Calculated properties

| formula | symmetry | functional | cell volume per atom [A^3/atom] |
|---|---|---|---|
| MnAl2O4 spinel | - | r²SCAN+U+rVV10 | 10 |
| orthorhombic MnTa2NbS8 | Pmm2, No. 25 | r²SCAN+rVV10 | 19 |
| tetragonal Cs2Np2O7 | I4/mmm, No. 139 | r2SCAN | 19 |
| monoclinic P2NCl7 | C2/m, No. 12 | r²SCAN+D4 | 27 |